hybrid DFT (HSE06) gives Mo2P4O15 (P21/c) a calculated band gap of 3.4 eV.

DFT (r2SCAN) predicts that Al<sub>2</sub>CNY<sub>6</sub> (Fm-3m, #225) has a plasma frequency of 2.40 eV, a rms Fermi velocity of 4.17 ×10⁵ m/s and a resistivity times mean free path of 35.8 ×10⁻¹⁶ Ω m².

DFT (r2SCAN) predicts that CaGaSrZn (Amm2, #38) has an interband ε2 (0.5 eV) of 43, an interband ε2 (0.75 eV) of 37, an interband ε2 (1 eV) of 28, an interband ε2 (1.25 eV) of 27, an interband ε2 (1.5 eV) of 20 and an interband ε2 (2 eV) of 8.8.

r2SCAN+rVV10 predicts that GdNaSTe (R3m, #160) has a mean Bader basin volume (Na) of 9.7 Å³, a mean Bader basin volume (Gd) of 17.7 Å³, a mean Bader basin volume (Te) of 45.3 Å³ and a mean Bader basin volume (S) of 35.1 Å³.